We ran SevenNet-l3i5 (machine-learned potential) on a neutral vacancy on the Cu sublattice (V_Cu) (site 4 of 4) in Au₅Cu₇ (C2/m) (36-atom supercell, Au-rich conditions) and found that its formation enthalpy is 0.65 eV.
When a neutral vacancy on the C sublattice (V_C) in Sc₄GeC₂Bi (P6̄m2) (pure-element reservoirs, 32-atom supercell) is calculated with PET-OMAD-S (machine-learned potential), the formation enthalpy is 1.66 eV.